First-principles data

GaN:Zn,Zr (16.7 and 16.7 cat%, respectively), layered hexagonal structure with the layers fixed flat, lattice-matched in plane to wurtzite (0001), biaxially strained by +2%, one SQS supercell (Ga32Zn8Zr8N48); HSE06 on r2SCAN+rVV10 geometries (remark: this method missed its lab check); calculated electronic band gap (counting any defect levels): 2.51 eV
Al0.67Sc0.33N:Zn,Hf (4.17 and 4.17 cat%, respectively), layered hexagonal structure with the layers fixed flat, 0 GPa, Al28Sc16Hf2Zn2N48 quasirandom supercell, single configuration; HSE06 on r2SCAN+rVV10 geometries (remark: this method missed its lab check); calculated electronic band gap (counting any defect levels): 2.61 eV
polar Pca2₁ Hf0.5Zr0.5O2 containing Be on 3.12% of cation sites together with compensating O-site vacancies on 1.56% of O sites, (111) film, ε_xx = ε_yy = -2%, single SQS cell (Zr16Hf15BeO63), lowest unconstrained switching pathway found, 32 f.u. switched; HSE06 on r2SCAN+rVV10 geometries; calculated electronic band gap (at the transition state): 5.53 eV
bilayer CaBr2 with CdI2-type layers in parallel AbC AbC registry, sites labeled bottom to top, uppercase for anions and lowercase for cations; r2SCAN+rVV10 (remark: not checked against measurements); calculated electronic band gap: 5.28 eV
wurtzite-type ZnO with calcium substituted on 8.33% of the cation sites, (0001) film, 0% epitaxial strain, one Zn44Ca4O48 SQS supercell; DFT (LDA) (remark: the same calculation in HSE06 missed its lab check); calculated electronic band gap (counting any defect levels): 1.07 eV
(Ca, Ti)-codoped w-Al0.67Sc0.33N with Ca on 8.33% and Ti on 8.33% of cation sites, 0 GPa, Al24Sc16Ti4Ca4N48 quasirandom supercell, single configuration; r2SCAN+rVV10 (remark: the same calculation in HSE06 missed its lab check); calculated electronic band gap (counting any defect levels): 1.92 eV
In/Lu co-doped rocksalt AlN with 4.17% In and 4.17% Lu on the cation sites, 0 GPa, Al44In2Lu2N48 quasirandom supercell, single configuration; HSE06 on r2SCAN+rVV10 geometries (remark: this method missed its lab check); calculated electronic band gap (counting any defect levels): 5.20 eV
polar Pca2₁ Hf0.5Zr0.5O2 with cation-site fractions of 6.25% Mg and 12.5% Ta, zero stress, one Hf13Zr13Ta4Mg2O64 SQS supercell, best unconstrained minimum-energy path found for switching 32 f.u.; HSE06 on r2SCAN+rVV10 geometries; calculated electronic band gap (at the transition state): 5.25 eV
Pca2_1 HfO2:(Al,Gd) with 6.25% Al and 6.25% Gd on the cation sublattice and 3.12% charge-compensating V_O on the O sublattice, 0 GPa, Hf28Al2Gd2O62 quasirandom supercell, single configuration; HSE06 on r2SCAN+rVV10 geometries (remark: not checked against measurements; the polar phase is strongly distorted; 4f levels left out); calculated electronic band gap (counting any defect levels): 5.79 eV
sphalerite-type GaN with Sr and Hf occupying 16.7% and 16.7% of the cation sublattice, respectively, 0 GPa, Ga32Sr8Hf8N48 quasirandom supercell, single configuration; HSE06 on r2SCAN+rVV10 geometries (remark: this method missed its lab check); calculated electronic band gap (counting any defect levels): 2.40 eV
antipolar orthorhombic (Pbca) Hf0.5Zr0.5O2, clamped to the polar phase's (011) plane at -1% biaxial strain, in its own lowest orientation, one quasi-random Hf16Zr16O64 cell; HSE06 on r2SCAN+rVV10 geometries (remark: not checked against measurements); calculated electronic band gap: 5.70 eV
polar Pca2₁ Hf0.5Zr0.5O2 with cation-site fractions of 3.12% Ca and 3.12% W, 0 GPa, Hf15Zr15CaWO64 quasirandom supercell, single configuration; DFT-PBEsol (remark: not checked against measurements); calculated electronic band gap (counting any defect levels): 2.51 eV
bilayer of H-MoSTe (S-Mo-Te from the bottom) in AbA CbC stacking, sites labeled bottom to top, uppercase for anions and lowercase for cations; HSE06 on r2SCAN+rVV10 geometries (remark: not checked against measurements; rough, as the gap is nearly or fully closed); calculated electronic band gap: 0.14 eV
vacancy-compensated Si-doped zinc-blende Zn0.67Mg0.33O (Si on 4.17% and vacancies on 4.17% of cation sites), 0 GPa, Zn28Mg16Si2O48 quasirandom supercell, single configuration; HSE06 on r2SCAN+rVV10 geometries (remark: this method missed its lab check); calculated electronic band gap (counting any defect levels): 2.80 eV
polar Pca2₁ Hf0.5Zr0.5O2 containing Lu on 6.25% of cation sites together with compensating O-site vacancies on 1.56% of O sites, +2% biaxial strain relative to the polar phase's (001) plane, lowest-energy orientation for this phase, one Hf15Zr15Lu2O63 SQS cell; DFT-r2SCAN (remark: not checked against measurements); calculated electronic band gap (counting any defect levels): 3.92 eV
Pca2_1 Hf0.5Zr0.5O2:(Ga,Sc) with 3.12% Ga and 3.12% Sc on the cation sublattice and 1.56% charge-compensating V_O on the O sublattice, 0 GPa, Hf15Zr15GaScO63 quasirandom supercell, single configuration; DFT-HSE06 (remark: not checked against measurements); calculated electronic band gap (counting any defect levels): 5.12 eV
rock salt Zn0.67Mg0.33O with Al on 12.5% of the cation sites and compensating vacancies on 6.25% of the cation sites, stress-free, one quasi-random Zn23Mg16Al6O48 cell; HSE06 on r2SCAN+rVV10 geometries (remark: this method missed its lab check); calculated electronic band gap (counting any defect levels): 3.88 eV
bilayer of MoSiGeN4 (N-Si-N-Mo-N-Ge-N from the bottom) on MoSi2N4 in AbBcBbA BaAcAaB stacking, atomic planes listed from the bottom, A/B/C for anions, layers strained to share one in-plane unit cell; rev-vdW-DF2 (remark: not checked against measurements); calculated electronic band gap: 1.50 eV
zinc blende AlN with Sr on 25% of the cation sites and Ge on 25% of the cation sites, stress-free, one quasi-random Al24Sr12Ge12N48 cell; HSE06 on r2SCAN+rVV10 geometries (remark: this method missed its lab check); calculated electronic band gap (counting any defect levels): 1.67 eV
Ti-doped antipolar orthorhombic Pbca HfO2 with 6.25% of the cation sites occupied by Ti, 0% biaxial strain relative to the polar phase's (001) plane, lowest-energy orientation for this phase, one Hf30Ti2O64 SQS cell; DFT (LDA) (remark: not checked against measurements); calculated electronic band gap (counting any defect levels): 3.08 eV
perovskite-phase SrZrO3 with In occupying 1 of the Zr sites and F occupying 1 of the O sites in 8 formula units, relaxed to zero stress, lowest-energy configuration sampled, SG P1; DD-PBE0 on r2SCAN+rVV10 geometries (remark: not checked against measurements); calculated electronic band gap: 5.62 eV
polar Pca2₁ Hf0.25Zr0.75O2 containing Ba on 3.12% of cation sites together with compensating O-site vacancies on 1.56% of O sites, fully relaxed, one Zr24Hf7BaO63 SQS, uniform shift-across (SA) switching path through Pbcm, O passing through the cation planes; HSE06 on r2SCAN+rVV10 geometries; calculated electronic band gap (at the transition state): 4.93 eV
(001)-stacked superlattice of perovskite-structured BaTiO3 and CaTiO3, 1 and 1 cation planes in turn, stress-free, space group Pmm2; HSE06 on r2SCAN+rVV10 geometries (remark: not checked against measurements); calculated electronic band gap: 3.53 eV
polar orthorhombic (Pca21) Hf0.75Zr0.25O2 with La on 12.5% of the cation sites and compensating vacancies on 3.12% of the O sites, stress-free, one quasi-random Hf21Zr7La4O62 cell, uniform polarization reversal with oxygen crossing the cation planes, through Pbcm; HSE06 on r2SCAN+rVV10 geometries (remark: includes an atom's hop to another site); calculated electronic band gap (at the transition state): 5.08 eV
B4 GaN with 2.08% P occupancy of the anion site, zero stress, Ga48PN47 supercell, homogeneous polarization switching via the layered hexagonal phase; HSE06 on r2SCAN+rVV10 geometries; calculated electronic band gap (at the transition state): 2.60 eV
o-HfO2 (Pca2_1) anion-codoped with N (1.56% of the anion sites) and F (1.56% of the anion sites), unstrained Hf32O62NF supercell; HSE06 on r2SCAN+rVV10 geometries (remark: not checked against measurements); calculated electronic band gap (counting any defect levels): 5.67 eV
a parallel bilayer of GaSe-type AlSe on GaSe in AbbA CaaC stacking, sites lettered from the bottom, anions in capitals, strained to a common lattice; HSE06 on r2SCAN+rVV10 geometries (remark: not checked against measurements); calculated electronic band gap: 2.29 eV
polar Pca2₁ ZrO2 containing In on 6.25% of cation sites together with compensating O-site vacancies on 1.56% of O sites, -2% biaxial strain relative to the polar phase's (001) plane, lowest-energy orientation for this phase, one Zr30In2O63 SQS cell; DFT-r2SCAN (remark: not checked against measurements); calculated electronic band gap (counting any defect levels): 3.90 eV
Al0.67Sc0.33N:Zn,Si (8.33 and 8.33 cat%, respectively), layered hexagonal structure with the layers fixed flat, 0 GPa, Al24Sc16Si4Zn4N48 quasirandom supercell, single configuration; DFT-r2SCAN (remark: the same calculation in HSE06 missed its lab check); calculated electronic band gap (counting any defect levels): 1.71 eV
layered hexagonal (held flat) ZnO with Li on 16.7% of the cation sites and Al on 16.7% of the cation sites, stress-free, one quasi-random Zn32Li8Al8O48 cell; HSE06 on r2SCAN+rVV10 geometries (remark: this method missed its lab check); calculated electronic band gap (counting any defect levels): 2.66 eV
4 layers of GaSe stacked AbbA CaaC AbbA BccB (anion sites in capitals), sites labeled bottom to top, uppercase for anions and lowercase for cations; DFT (LDA) (remark: not checked against measurements); calculated electronic band gap: 1.19 eV
an SnS-type monolayer of SnSiS2 (Si and S above, Sn and S below), relaxed from a polar start; r2SCAN+rVV10 (remark: not checked against measurements; another form is lower than the polar one); calculated electronic band gap: 1.18 eV